DFT-HSE06 predicts that BaMgCu2 (R-3m, #166) has a density of states within about 0.4 eV of the Fermi energy of 0.458 states/eV per atom. DFT-r2SCAN gives neutral V_S (site 2 of 3) in FeTa2S6 (C2/m, #12) (27 atoms per supercell) a density of states within about 0.4 eV of the Fermi energy of 0.254 states/eV per atom, a spin polarisation in the vicinity of the Fermi level of -9.14 %, a cell spin magnetic moment of 7.928 μ_B and a maximum site-projected spin moment of 3.041 μ_B. WC predicts that SrCaPtAl (R3m) has a density of states within about 0.4 eV of the Fermi energy of 0.752 states/eV per atom. r²SCAN+SOC gives neutral Ti_Rh (next to 4 Mg, 6 Rh and 4 Ti) in MgTi2Rh3 (P4/mmm, #123) (24 atoms per supercell) a density of states within about 0.4 eV of the Fermi energy of 0.754 states/eV per atom. DFT-PBEsol gives AuBiAs (P213) a density of states within about 0.4 eV of the Fermi energy of 0.432 states/eV per atom, an isotropic shear modulus μ (Hill approximation) of 23.69 GPa, an E_Hill of 65.29 GPa, a second-order elastic constant C11 of 132.7 GPa, a second-order elastic constant C12 of 67.63 GPa and a second-order elastic constant C44 of 19.11 GPa. DFT-HSE06 gives Mo2TaNbAs6 (Cm, #8) a density of states within about 0.4 eV of the Fermi energy of 0.338 states/eV per atom. DFT-PBEsol gives TiNb2Mn3 (P4/mmm, #123) a density of states within about 0.4 eV of the Fermi energy of 0.706 states/eV per atom and a spin polarisation in the vicinity of the Fermi level of -6.65 %. DFT-r2SCAN gives LaPdAl2Ge (C2) a density of states within about 0.4 eV of the Fermi energy of 0.243 states/eV per atom. HSE12s gives C_N (next to 3 Nb and 3 Ta) in TaNbVN3 (P3m1, #156) (16.7% C-doped) a density of states within about 0.4 eV of the Fermi energy of 0.222 states/eV per atom. DFT-HSE06 gives Y2Cu2GeSn (P3m1, #156) (remark: doubtful) a density of states within about 0.4 eV of the Fermi energy of 0.128 states/eV per atom. optPBE-vdW predicts that Ru6RhAl7 (P4/mmm, #123) has a density of states within about 0.4 eV of the Fermi energy of 0.718 states/eV per atom. DFT-PBEsol gives Sr_Bi (site 2 of 2) in rhombohedral BaBiO3 (R-3, #148) (substituted fraction x = 1/8) a density of states within about 0.4 eV of the Fermi energy of 0.100 states/eV per atom. DFT-PBEsol predicts that Cd substituting for Zn in Ba4AgZn (P4/mmm) (1 in 4) has a density of states within about 0.4 eV of the Fermi energy of 1.017 states/eV per atom. rVV10 predicts that a neutral V vacancy (site 4 of 4) in MoV4SSe9 (R3m) (45-atom cell) has a density of states within about 0.4 eV of the Fermi energy of 0.465 states/eV per atom, a spin polarisation in the vicinity of the Fermi level of -12.94 % and a maximum site-projected spin moment of 0.933 μ_B. DFT-PBEsol gives a neutral Mn-on-Li antisite in LiMnAs (P4/nmm) (24-atom cell) a density of states within about 0.4 eV of the Fermi energy of 0.401 states/eV per atom, a spin polarisation in the vicinity of the Fermi level of -19.55 %, a cell spin magnetic moment of 4.067 μ_B and a maximum site-projected spin moment of 3.571 μ_B. vdW-DF predicts that La2Ag4InGa3 (P-4m2, #115) has a density of states within about 0.4 eV of the Fermi energy of 0.631 states/eV per atom. DFT-PBEsol predicts that neutral P_i in CuGe2P3 (Imm2, #44) (30 atoms per supercell) has a density of states within about 0.4 eV of the Fermi energy of 0.150 states/eV per atom. vdW-DF-C09 gives Pb_In (site 2 of 2) in Ti12AgIn3 (P4/mmm, #123) (substituted fraction x = 1/6) a density of states within about 0.4 eV of the Fermi energy of 1.373 states/eV per atom. DFT-HSE06 predicts that Zn2AlTe4 (P-42m) has a density of states within about 0.4 eV of the Fermi energy of 0.504 states/eV per atom. TM gives a neutral Ti vacancy (next to 2 Al and 10 Ti) in Ti7Al (Fm-3m) (32-atom cell) a density of states within about 0.4 eV of the Fermi energy of 1.438 states/eV per atom. AM05 gives Y2IrRh (P4/mmm) a density of states within about 0.4 eV of the Fermi energy of 0.430 states/eV per atom. DFT-HSE06 gives Hf_Zr (14-fold site) in Zr3AlN (Cmcm, #63) (16.7% Hf-doped) a density of states within about 0.4 eV of the Fermi energy of 0.407 states/eV per atom. AM05 gives HfTiAuCu (P4mm, #99) a density of states within about 0.4 eV of the Fermi energy of 0.565 states/eV per atom. mBEEF predicts that W2Al5 (P4/mbm) has a density of states within about 0.4 eV of the Fermi energy of 0.423 states/eV per atom.